First-principles data

Sc5O6 (space group C2/m), (131) surface / RPBE (remark: on (131), next to Sc) / barrier to splitting gaseous H2 in RPBE: 0.152 eV / transition-state energy for splitting H2 in RPBE: 0.15 eV / energy of H2's fragments side by side in RPBE: -0.81 eV